Simulation summary

Compound	Space group	Case	Theory	Remark	Result
Sr5RhAg2	P-1, #2	platinum incorporated on the rhodium sublattice, 1/4 substitution	hybrid DFT (HSE06)	-	DOS near EF (about ±0.4 eV) 0.527 states/eV per atom
Sr2MgAg3Bi4	P-4m2, #115	neutral silver vacancy (4-fold site), supercell size: 30 atoms	DFT (PBEsol)	-	DOS near EF (about ±0.4 eV) 0.186 states/eV per atom
Ta2MoAlN2	P21/m, #11	-	HISS	-	DOS near EF (about ±0.4 eV) 0.281 states/eV per atom
Pb3Sn2HgTe6	Pm	As substituting for Te (next to 5 Pb and 1 Sn), 1 in 12	r2SCAN+SOC	doubtful: the cells may differ in a second way, such as a distortion that only some of them made, so their differences needn't come from the stated change	DOS near EF (about ±0.4 eV) 0.305 states/eV per atom
Y2Ni4CuAs3	P-4m2, #115	neutral yttrium interstitial, supercell size: 30 atoms	HISS	-	DOS near EF (about ±0.4 eV) 0.301 states/eV per atom
Lu5Si3	P63/mcm	neutral Si vacancy, 32-atom cell	DFT (r2SCAN)	-	DOS near EF (about ±0.4 eV) 0.544 states/eV per atom
InVSe2	P-6m2, #187	-	DFT (PBEsol)	-	DOS near EF (about ±0.4 eV) 0.531 states/eV per atom
Ti2VSi2	P4/mbm	-	DFT (r2SCAN)	-	DOS near EF (about ±0.4 eV) 0.565 states/eV per atom
Ti2RuAu	P4/mmm, #123	hafnium incorporated on the titanium sublattice, 1/16 substitution	r2SCAN+SOC	-	DOS near EF (about ±0.4 eV) 0.829 states/eV per atom
TiPtSe3Te	P3m1, #156	-	DFT (r2SCAN)	-	DOS near EF (about ±0.4 eV) 0.416 states/eV per atom
BaNi3Zn2	P6/mmm	-	DFT (PBEsol)	-	DOS near EF (about ±0.4 eV) 0.509 states/eV per atom
YNi11Si	C2/m, #12	neutral silicon-on-nickel antisite (next to 12 Ni, 1 Si and 1 Y), supercell size: 26 atoms	DFT (PBEsol)	-	DOS near EF (about ±0.4 eV) 1.275 states/eV per atom; largest atomic spin magnetic moment 0.000 Bohr magnetons